Simulation summary

Compound; Symmetry; Functional; 400–700 nm absorption cross section per volume of a sphere in water in the small-particle limit [μm²/μm³]; 700–1350 nm absorption cross section per volume of a sphere in water in the small-particle limit [μm²/μm³]
FeRu₃Si₂; P4/mmm; r2SCAN; 11; 6.2
Ca₂Au₂Sn₃; C2/m; r2SCAN; 17; 5.1